With HSE, we obtain for orthorhombic PbSe4 (P2_12_12_1, No. 19) a polar optical phonon scattering rate (lower of the electron and hole values) of 71.6 per ps.